{"compound": "amorphous In2O3", "system": "In atom (neighbours O at 2.09, 2.12, 2.14, 2.22, 2.33 and 2.34 Å; nearest metal In at 3.37 Å; 2.57 Å from the defect) at interstitial H (charge +1; as a hydroxyl; nearest metals In at 2.5 Å, In at 2.6 Å, In at 2.7 Å, In at 2.8 Å and In at 3.0 Å)", "method": "HSE06 ΔSCF on r2SCAN geometries", "remark": "not checked against measurements; a learned potential made the glass; without the cell's charged background, about 0.2 eV higher per unit of positive charge", "ΔEB(In 3d) with respect to the pristine-film In average [eV]": -0.04}
{"compound": "the gas-phase dissociation W(CF3)Cl5 → WCl5 + CF3", "method": "B2GP-PLYP-D3(BJ)//ωB97X-D3(BJ)", "remark": "not checked against measurements", "bond dissociation energy at 0 K [eV]": 1.03}
{"compound": "aqueous reaction in which the HO2⁻ anion oxidizes the germanium–silicon bond of the SiGe model cluster Ge(SiH3)2F-SiH3", "system": "3 further explicit waters, etchant at 1 mol/L, multistep oxidation", "method": "r2SCAN-D4/SMD//B3LYP-D4", "remark": "this method missed its lab check; no saddle was found, so a constrained structure stands in for it", "G_rel of the 1st TS (forming Si–O bond, 25 °C, zero at separated reactants) [kJ/mol]": 19.8}
{"compound": "zinc-blende GaP", "system": "vacant P site, charge 0, spin 1/2, about Cs symmetry, nucleus: P with 4 Ga at 2.35 to 2.39 Å, 4.54 Å from the atom with the most spin, mean of 2 alike", "method": "r2SCAN on HSE06 geometries", "remark": "this charge is never the stable one", "site spin magnetisation (Voronoi-cell integration) [electrons]": 0.028}
{"compound": "4H-SiC", "space_group": "P63mc", "system": "Cl on C's site, 4H polytype, charge +3, on the C site with 4 Si at 1.89 Å, atom: Si with 3 C at 1.82 Å and 1 Cl at 2.38 Å, 2.4 Å from the defect", "method": "r2SCAN", "Si Bader charge q (ground state) [e]": 2.71, "Bader charge difference Δq of Si (defective minus pristine crystal) [e]": -0.03}
{"compound": "zinc-blende Si0.5Ge0.5", "space_group": "F-43m", "system": "vacant Si site, an ordered alloy, charge -2, spin 1, about C3v symmetry, nucleus: Ge with 4 Si at 2.40 to 2.42 Å, 4.12 Å from the atom with the most spin, mean of 6 alike", "method": "r2SCAN on HSE06 geometries", "remark": "the ground state is unsure; the isotropic part lacks core polarization", "⁷³Ge isotropic HF parameter a [MHz]": -5.06, "uniaxial part (A∥ − A_iso)/2 of the Ge-73 hyperfine tensor [MHz]": -0.93}
{"compound": "bare TiN(100)", "system": "reaction Ru(dmbd)(CO)3 → Ru(dmbd)(CO)2* + CO* (Ru(dmbd)(CO)3 = tricarbonyl(2,3-dimethylbutadiene)ruthenium) at a full inhibitor layer of butanal (bound by butanal → C4H7O* + ½ H2; 5.6 per nm²), less one molecule per cell,, 1.78 nm² cell, gas at 10 Pa", "method": "transition-state theory on optB88-vdW//r2SCAN+rVV10", "remark": "not checked against measurements; a higher saddle may lie on the way; a spectator ligand has slipped on or left its metal; a structure isn't fully relaxed; from a constrained structure, not a true saddle; with estimated vibrations", "log10 of the backward rate constant (s⁻¹) at 250 °C": 10.4}
{"compound": "lone Sb atom on a substrate-free pristine InSe single layer", "method": "RPBE on r2SCAN+rVV10 geometries", "remark": "not checked against measurements; assumes that the spin changes freely", "Eb for penetration through the sheet, from the landing site [eV]": 1.41}
{"compound": "gaseous MoO2Cl2(AsH3)", "system": "name: (arsine)dichlorodioxomolybdenum", "method": "ωB97X-D3(BJ)", "center-to-ligand Mo-O separation [angstrom]": 1.662, "center-to-ligand Mo-Cl separation [angstrom]": 2.293, "distance between the molybdenum and arsenic atoms [angstrom]": 2.870, "∠As–Mo–Cl [°]": 77, "smallest angle between Mo–As and Mo–O bonds at the same Mo atom [°]": 86, "largest angle subtended at Mo by As and O [°]": 168}
{"compound": "α-quartz SiO2", "system": "complex formed by Zr replacing Si and a vacant O site, charge 0, atom: Si with 3 O at 1.65 to 1.66 Å, 1.5 Å from the defect", "method": "PBEsol ΔSCF on r2SCAN geometries", "remark": "such values missed their lab check; the frozen core may make Si's shifts 10 to 20% too large", "Si 2p binding energy shift with respect to the pristine bulk [eV]": -1.49}
{"compound": "an isolated pair of neutral Co and Cu atoms", "system": "lowest electronic state found, classical scattering by the repulsive part of the potential, by centre-of-mass energy", "method": "scalar-relativistic r2SCAN", "remark": "not checked against measurements", "transport cross-section σtr at E = 100 eV [Å²]": 3.29, "transport cross-section σtr at E = 300 eV [Å²]": 2.05, "transport cross-section σtr at E = 1000 eV [Å²]": 1.08, "transport cross-section σtr at E = 3000 eV [Å²]": 0.573}
{"compound": "bare ruthenium(0001)", "system": "reaction Ru(EtCp)(dmpd) → C14H19Ru* + H* (by C-H scission; Ru(EtCp)(dmpd) = (2,4-dimethylpentadienyl)(ethylcyclopentadienyl)ruthenium), 1.01 nm² cell", "method": "r2SCAN+rVV10", "dTS(C–H) of the bond cleaved in the reaction [angstrom]": 1.41, "lower bound on ν_imag of the transition state [cm^-1]": 825, "ΔZPE‡ relative to the separated reactants [eV]": -0.28}